Simulation summary

Within r²SCAN+rVV10, the reaction Na-O + H2O → Na-OH + H-O of one molecule with one Na-O bond in Na2Si2O5 glass (at one 2.48 Å bond picked for a low transition state, with the attacked Na bonded to 4 O, and the leaving O to 1 Si and 3 Na at angles of 96°, 120° and 121° to the bond, in the product) (remark: a learned potential made the glass; other bonds change too) is found to have a Bader charge on Na at the site of attack of 0.88 e, a Bader charge of the leaving oxygen of -1.50 e, an AIM charge on the oxygen atom from the reactant molecule of -1.41 e and a Bader charge on the transferred H atom of 0.65 e.